First-principles data

Compound & Symmetry & System & Theory & Remark & Surface energy [J m-2] \\
\hline
MgAu2AgAl2(10-10) surface & P-3m1, #164 & 7.8 Å thick & DFT-PBEsol & - & 1.2 \\
ZrTa2NbN4(110) surface & P4mm, #99 & 8.8 Å thick & DFT-r2SCAN & - & 1.3 \\
Mn2Ga2Si(0001) surface & P-3m1, #164 & 14.9 Å thick & WC & doubtful: it includes the strain energy of another functional's geometry & 1.8 \\
ScRhPtSn & I-4m2 & (100) surface, 4.2 Å film & r²SCAN+D3(BJ) & - & 1.7 \\
V3Mn(110) surface & Fm-3m, #225 & 4.1 Å thick & BLYP & doubtful: it includes the strain energy of another functional's geometry & 2.2 \\
BaYCuSe3 & P21/m & (010) surface, 8.2 Å film & DFT-PBEsol & - & 0.7 \\
Zr3PtN(110) surface & Cmcm, #63 & 6.4 Å thick & PET-OMAD-S (machine-learned potential) & - & 1.9 \\
Mg2B & P-3m1 & (11-20) surface, 9.4 Å film & rVV10 & doubtful: it includes the strain energy of another functional's geometry & 1.2 \\
ordered Ga0.6Al0.4As0.6Sb0.4(010) surface & Cm, #8 & 8.3 Å thick & PET-MAD-S 1.6 (machine-learned potential) & - & 0.7 \\
CaLa2Zn(110) surface & P4mm, #99 & 12.9 Å thick & rev-vdW-DF2 & doubtful: it includes the strain energy of another functional's geometry & 0.8 \\
Ir2Pt(100) surface & I4/mmm, #139 & 6.8 Å thick & DFT-PBEsol & - & 2.9 \\
Ca3RhSn3(110) surface & C2/m, #12 & 8.4 Å thick & DFT-r2SCAN & - & 0.9 \\